Simulation summary

Within PBEsol on rescaled r2SCAN geometries, one Br atom captured by the Al monovacancy in trinickel aluminide (Ni3Al) in Pm-3m (Br next to 12 Ni) (remark: not checked against measurements; run without spin, though r2SCAN would give the crystal moments; the small cell strains the interstitial, raising its energy) is found to have a ZPE-uncorrected E_bind(Br_i–vacancy) with attraction taken as positive of 5.34 eV and a Br–vacancy binding energy (relative to interstitial Br, positive for attraction, with r2SCAN ZPE correction) of 5.38 eV.